La₂Ru₃Fe (R3̄m) by DFT-PBEsol => formation energy -0.06 eV per atom
CaPdBi (F-43m) by PET-OMAD-S (machine-learned potential) => formation energy -0.72 eV per atom
Y₄OS₃ (Cmmm) by DFT-HSE06 => formation energy -2.28 eV per atom
Sc₄Al₃N₇ (R3m) by DFT-PBEsol => formation energy -1.69 eV per atom
HgBeZn₂S₂Se₂ (P2) by DFT-r2SCAN => formation energy -0.74 eV per atom
CaMgS₂ (Cmcm) by DFT-HSE06 (remark: doubtful: it includes the strain energy of another functional's geometry) => formation energy -1.84 eV per atom
InAl₄As₄Sb (I4̄m2) by DFT (LDA) => formation energy -0.36 eV per atom
AgPF₄ (P4/mmm) by DFT-r2SCAN => formation energy -1.40 eV per atom